Simulation summary

hexagonal GaN by WC -> theoretical lowest direct band-gap energy E_dir 1.873 eV; vs experiment: band gap 3.4 eV (hexagonal)